Calculated properties

Calculations on an adsorbed Ag monomer at a type-B step (triangular microfacet) on Al(111) with RPBE (remark: the same calculation in r2SCAN+rVV10 missed its lab check on metal adatoms) yield a ΔE<sub>ads</sub> at the bottom of the step, from the free atom (negative for exothermic adsorption) of -2.213 eV. With DFT-PBEsol, we obtain for a single Sb adatom at an A step (with a square microfacet) of Au(111) (remark: not checked against measurements) a ΔE<sub>ads</sub> at the bottom of the step, from the free atom (negative for exothermic adsorption) of -4.236 eV.